Task: estimate the PBE result for PbSO4 [Pmn21].
Answer: electron effective mass m* 0.80 m0

Task: estimate the PBEsol result for MgCdZn3Se5 [R3m] (on the lattice of MgCdZn3S5).
Answer: electron effective mass m* 0.12 m0